compound, symmetry, functional, remark, result
TbRu2Si2 (terbium ruthenium silicide), I4/mmm, DFT-PBE, 4f moments left out, magnetic moment per atom 0.00 Bohr magnetons per atom
K4CdZnS4 (potassium cadmium zinc sulfide), I-4, r²SCAN+rVV10, -, E_form -1.17 eV per atom
CsK4FeO4 (cesium potassium iron oxide), I-4, DFT-PBE, -, E_form -1.20 eV per atom
Cs3Sc2Br9 (cesium scandium bromide), P-3m1, DFT-PBE, -, magnetic moment per atom 0.00 Bohr magnetons per atom